bond-breaking step CH₃CH₂OH* → CH₃CHOH* + hydrogen adatom on ruthenium (0001) with a preadsorbed CH₃ density of 5.9 nm⁻², 1.02 nm² surface supercell by RPBE//rev-vdW-DF2 (remark: it binds differently on the clean surface) → transition-state destabilisation relative to the clean surface, both energies referenced to the gas (positive = less stable) 0.67 eV
dissociative step O₂* → 2 O* on the Rh(211) slab precovered to 1.7 hfac nm⁻², 1.78 nm² cell, hfac: hexafluoroacetylacetonate by RPBE//rev-vdW-DF2 (remark: the layer has a lower arrangement that the search missed; the search may have missed a lower arrangement of the layer; the clean surface's cell may differ in width) → transition-state destabilisation relative to the clean surface, both energies referenced to the gas (positive = less stable) 0.39 eV